DFT results

When hexagonal tantalum disilicide is calculated with WC, the DOS within ~0.4 eV of EF is 0.299 states/eV per atom.
We ran MS2 on a substitutional P impurity at the N site in Ti₂CN (R-3m, rhombohedral) (dopant: P, 14.3%) and found that its DOS within ~0.4 eV of EF is 0.313 states/eV per atom.
We ran DFT (LDA) on ZrAs (Fm-3m) and found that its DOS within ~0.4 eV of EF is 0.484 states/eV per atom.
When Na₂MnCoAs₂ (P-4m2, tetragonal) is calculated with DFT-PBE (remark: doubtful), the DOS within ~0.4 eV of EF is 0.559 states/eV per atom, the spin polarization P close to the Fermi level is 27.64 % and the highest spin magnetic moment among all atomic sites is 2.934 Bohr magnetons.